SnPt$_2$S$_2$Te$_2$Se$_2$ (Cm) by LDA (remark: doubtful: it includes the strain energy of another functional's geometry) => energy relative to the composition-weighted average of SnPt$_2$S$_2$Se$_4$ and SnPt$_2$S$_2$Te$_4$ in their C2/m forms 12.13 meV per atom